Simulation summary

## WRu8 (I4/mmm), +4.5% shear strain between [001] and [110]
PET-OMAD-S (machine-learned potential) results
E$_{strained}$ − E$_{unstrained}$: 18.61 meV per atom
shear stress component: 9.760 GPa

## thortveitite-type copper pyroarsenate, [001] axis strained by +1.6%, remaining dimensions unchanged
DFT (LDA) results
remark: doubtful: the run may have ended in a false, metastable or unconverged electronic or spin state
magnetic moment: 0.0 Bohr magnetons per atom

## Cr$_{2}$AgScO$_{8}$ (I$\bar{4}$m2, No. 119), at p = 8 GPa
hybrid DFT (HSE06) results
ΔV/V$_{0}$: -6.391 %

## Ag$_{3}$Pt$_{4}$Ir (P3m1, No. 156)
PET-OMat-S (machine-learned potential) results
elastic constant C$_{44}$: 27.26 GPa
isotropic Poisson ratio (VRH): 0.381
polycrystalline longitudinal sound velocity: 3.724 km/s
transverse sound velocity v$_{t}$ of the polycrystalline aggregate: 1.631 km/s
Debye temperature derived from elastic moduli: 217.1 K

## Pt4Fe4Ga (I4/mmm)
hybrid DFT (HSE06) results
electronic DOS in a window of about ±0.2 eV centered on the Fermi energy: 0.373 states/eV per atom
spin polarization P close to the Fermi level: -37.68 %
maximum site-projected spin moment: 3.430 Bohr magnetons

## Zn$_{2}$Hg$_{2}$S$_{3}$Te (R3m, No. 160), under biaxial strain of -1% in the (11$\bar{2}$0) plane
SOGGA results
mean atomic volume: 24 A^3/atom

## platinum disulfide (Pnnm, No. 58)
mBEEF results
electronic DOS in a window of about ±0.2 eV centered on the Fermi energy: 0.309 states/eV per atom

## Y$_{4}$Te$_{3}$S$_{4}$ (C2/m, No. 12)
DFT (r2SCAN) results
mean atomic volume: 28 A^3/atom

## PdTeO$_{3}$ (P2$_{1}$/m, No. 11)
hybrid DFT (HSE06) results
optical absorption threshold at 10 per micron: 3.322 eV
reflectance at 589 nm: 17.06 %
n(589 nm): 2.407
imaginary part of the refractive index at 589 nm: 0.000
n(193 nm): 2.037
imaginary part of the refractive index at 193 nm: 1.166

## GePBr (P63mc)
r2SCAN+D3(BJ) results
minimum optical phonon frequency ω$_{min}$ at the Γ point (imaginary modes negative): -73.88 cm⁻¹

## RbPH (P1)
DFT (r2SCAN) results
E$_{form}$: -0.4 eV per atom

## Pt$_{3}$SSe$_{2}$Te$_{3}$ (P3m1, No. 156)
SCAN results
electronic DOS in a window of about ±0.2 eV centered on the Fermi energy: 0.270 states/eV per atom